DFT results

| compound | space group | system | method | remark | result |
|---|---|---|---|---|---|
| thermal ALD of Al3Sc on Al/Sc-terminated Al3Sc(111) from Sc(MeCp)3, then AlI3, then H2 | - | doses: 10 Pa for 2 s then 100 Pa for 10 s then 100 Pa for 10 s, with 5 s purges | a mean-field microkinetic model on RPBE//rev-vdW-DF2 (worse than guessing on published processes) | this model missed its lab check; growth from the precursor alone may be false; the precursor already loosens a ligand as it lands; the model has no sink for the precursor's carbon, so any that stays limits growth; no growth of Al3Sc; that may be false, as this functional puts deposition too far uphill | net Al growth per cycle at 100 °C -0.12 atoms/nm²; net Sc growth per cycle at 100 °C -0.038 atoms/nm²; net Al growth per cycle at 200 °C -0.19 atoms/nm²; net Sc growth per cycle at 200 °C -0.062 atoms/nm² |
| AlHI2* → AlI2* + H* on Mo(110) | - | - | optB88-vdW//rev-vdW-DF2 | the same calculation in rev-vdW-DF2 missed its lab check; no saddle, as the path falls straight to the products; a reactant or product has no intact minimum; further bonds break past the saddle | peak energy of the proposed reaction pathway with respect to the gaseous reactant -3.89 eV |
| gas-phase reaction e + FeS2 → FeS + S⁺ + 2e | - | - | r2SCAN-D4//ωB97X-D3(BJ) | not checked against measurements; a ground state's spin is unsure | minimum energy thermochemically required for the reaction at 0 K 13.36 eV |
| Co(0001) (FM state) with Br on one Co site 4.0 Å deep | - | - | rev-vdW-DF2 | - | h_Br above the clean-surface top atomic plane -3.95 Å; off-center displacement of Br 0.02 Å; distance between Br and the closest Co atom 2.53 Å; Bader charge on Br -0.41 e; change in the slab's magnetic moment -1.4 μB; Δr_max (host atoms) 0.17 Å |
| zb-Al0.67Sc0.33N:Gd with Gd on 8.33% of cation sites | - | σ = 0, single SQS configuration, Al28Sc16Gd4N48 | HSE06 on r2SCAN+rVV10 geometries | not checked against measurements; 4f levels left out | VBM relative to wurtzite, aligned at the anions -0.01 eV; ΔE_c relative to wurtzite (anion-aligned) -0.61 eV |
| OH⁻-induced splitting of the Si–N bond of the water-solvated silicon nitride cluster Si(NH2)(OH)2-NH2 | - | 3 extra explicit H2O, [etchant] = 1 M, associative pathway | ωB97M-V/C-PCM//B3LYP-D4 | this method missed its lab check; in ωB97M-V/SMD it lies below a neighboring minimum, so is no barrier from that side | ΔG‡ of TS5 measured from the separated reactants (H-transfer step, 25 °C) 29.3 kJ mol⁻¹; free-energy change at 25 °C on going from the separated reactants to the sixth transition state (cleavage of the Si-N bond) 25.9 kJ mol⁻¹ |
| surface step NH* + O* → OH* + N* over Al-terminated Al3Ti(110) | - | - | RPBE//rev-vdW-DF2 | - | reaction barrier referenced to the separately adsorbed reactants 1.05 eV |
| wurtzite Al0.75Sc0.25N containing 12.5 at.% indium relative to total cations | - | σ = 0, single SQS configuration, Al30Sc12In6N48 | r2SCAN+rVV10 | this method missed its lab check | electromechanical coupling coefficient k_t² 13.5 % |
| wurtzite AlN containing 33.3 at.% scandium relative to total cations | - | (0001) layer under equibiaxial strain of +1%, one Al32Sc16N48 special quasi-random cell, domain-wall-free polarity inversion through the h-BN-like layered structure | r²SCAN | - | P_s along c (ΔP/2) 104.4 μC/cm² |
| RuH2(PF3)2 adsorbed on the Ru(0001) surface | - | - | rev-vdW-DF2 | this method missed its lab check; a ligand is bound by another atom than usual | formation energy ΔE_f with respect to solid ruthenium and gaseous HF, PH3 and H2 -5.53 eV |
| wurtzite Al0.75Sc0.25N with Y on 8.33% of the cation sites | - | (0001) film at -2% biaxial strain, one quasi-random Al32Sc12Y4N48 cell | GGA-PBEsol | not checked against measurements | ε_⊥(0) relative to c at fixed strain 10.10; static dielectric constant along c at fixed strain 12.94 |
| zinc blende Al0.75Sc0.25N with Ca on 2.08% of the cation sites and Zr on 2.08% of the cation sites | - | stress-free, one quasi-random Al34Sc12ZrCaN48 cell | r2SCAN+rVV10 | the same calculation in HSE06 missed its lab check | calculated band gap (counting any defect levels) 2.68 eV |
| amorphous In-Ga oxide (In:Ga = 1:5) | - | O atom (bonded to 1 In and 2 Ga at 1.83 to 2.12 Å), defect-free, quenched sample 2 | HSE06 on r2SCAN geometries | such values missed their lab check; a learned potential made the glass | oxygen-17 quadrupolar coupling C_Q 6.55 MHz |
| Li2PdSb | F-43m | - | r2SCAN + Boltzmann transport with electron-phonon scattering | this method missed its lab check on Hall coefficients for a constant mean free path | ordinary low-field Hall coefficient R_H at 295 K (negative for electrons) 2.44 ×10⁻¹⁰ m³/C; 295 K carrier Hall mobility (phonon scattering only) 17 cm²/(V s) |
| interstitial H in a non-crystalline In-Ga-Zn mixed oxide (In:Ga:Zn = 1:1:2 by moles of metal) | - | average for 3 sites where 1 In and 1 Ga surround the hydroxyl oxygen, Fermi energy at the conduction band edge, chemical potential set by ½H2 | HSE | a learned potential made the glass; not checked against measurements | defect formation energy E^f[X^q] for q = +1 -0.80 eV |
| near-interface O vacancy with 2 N substituting for 2 adjacent O in model 2 of a-SiO2 on a-InGaZnO4 | - | depth in a-InGaZnO4 = 3.2 Å, relative to interface 1 | HSE | one site in one model; one charge is only metastable; the glass itself may hold the carrier; the defect moves or rebonds away from this site; includes a wider rearrangement of the stack; this method missed its lab check | trap energy E_T − E_V for the +2/+1 transition, with respect to the a-InGaZnO4 valence band 2.65 eV |
| SiF adsorbed on the Ir(211) surface | - | - | optB88-vdW//rev-vdW-DF2 | the same calculation in rev-vdW-DF2 missed its lab check | formation energy E_f with respect to gaseous HF, SiH4 and H2 -3.89 eV |
| Cu | Fm-3m | Ti-O pair (Ti on Cu's site and interstitial O), 108-site supercell, 1.82 Å apart, sharing 4 host neighbours, O beside 5 Cu | r²SCAN | - | relaxation volume change ΔV_rel on pairing -0.2 Å3; max. displacement of a matrix atom 0.22 Å; Bader charge on Ti 1.50 e; d_min(Ti-Cu) 2.53 Å; off-center displacement of Ti 0.09 Å; Bader charge on O -1.17 e |
| amorphous In-Ga-Zn-O (In:Ga:Zn = 1:1:4) | - | Ga atom (bonded to 4 O; 2.31 Å from the defect) at interstitial H (charge -1; as H on metal; nearest metals Ga at 1.5 Å, Ga at 2.3 Å, Zn at 2.5 Å, Zn at 3.0 Å and Ga at 3.1 Å) | LAK on r2SCAN geometries | such values missed their lab check; a learned potential made the glass; usually not the lowest form at this charge | ⁷¹Ga quadrupole coupling constant (C_Q) -10.0 MHz |
| gaseous AlF3(NHMe2)⁺ | - | doublet, in loosely held pieces, cation of: (dimethylamine)trifluoroaluminium | ωB97X-D3(BJ) | - | smallest Al–F separation 1.624 Å; Al–N interatomic distance 4.417 Å |
| wurtzite AlN with 8.33% Zn and 8.33% Hf on the cation sublattice | - | σ = 0, single SQS configuration, Al40Zn4Hf4N48 | r²SCAN | - | open-circuit LA velocity along c, v_L^D 9.01 km/s |
| wurtzite Al0.83Sc0.17N containing 16.7 at.% lutetium relative to total cations | - | σ = 0, monodomain, single SQS configuration, Al32Sc8Lu8N48 | GGA-PBEsol | not checked against measurements | C11 278 GPa; C12 143 GPa; C13 128 GPa; C33 201 GPa; C44 90 GPa |
| bare W(110) | - | C atom (in C4H10AlO; bonded to 3 H and Al) of reacted AlMe2(OiPr) (split into C4H10AlO (on W) and CH3 (on W)), coverage 0.88 per nm² | RPBE ΔSCF on r2SCAN+rVV10 geometries | not checked against measurements; other products may be lower; a charge-transfer final state, so the main line may lie higher | C 1s XPS chemical shift from C bound to 3 H and one Al in gas-phase (CH3)2AlOCH(CH3)2, with the work function of the surface before adsorption added -1.19 eV |
| Ta((CH3)3CN)(N(CH3)2)3(NH2) adsorbed on N-terminated ε-TaN(10-11) | - | - | optB88-vdW//rev-vdW-DF2 | the same calculation in rev-vdW-DF2 missed its lab check | formation energy ΔE_f with respect to solid tantalum and gaseous CH4, NH3 and H2 2.26 eV |